DFT results

Crystal, Symmetry, Theory, Result
monoclinic Tl2Dy2NpS6, "C2/m, no. 12", r²SCAN+rVV10, effective electron mass in the a direction 3.2 mₑ; electron effective mass along b 3.8 mₑ; conduction-band effective mass normal to the (001) plane 23 mₑ
tetragonal Ba4Sn3O10, "I4/mmm, no. 139", DFT-r2SCAN, electron mass m* in the basal (ab) plane 0.28 mₑ; c-axis electron effective mass 0.74 mₑ